Computed values

| crystal | system | theory | remark | quadrupole coupling C_Q of ⁶⁷Zn [MHz] | field-gradient asymmetry η |
|---|---|---|---|---|---|
| amorphous phase of In-Ga-Zn-O with 1:1:2 cation stoichiometry | Zn atom (neighbours O at 2.02, 2.10, 2.15 and 2.27 Å; H at 1.69 Å; nearest metal In at 3.01 Å; 1.69 Å from the defect) at an O vacancy holding two H (charge 0; as two H on metals; the missing O was bonded to 1 In and 3 Zn; nearest metals Zn at 1.8 Å, In at 2.1 Å, Zn at 2.1 Å, Zn at 2.6 Å and Zn at 3.5 Å) | r2SCAN meta-GGA | such values missed their lab check; a learned potential made the glass | -12.6 | 0.19 |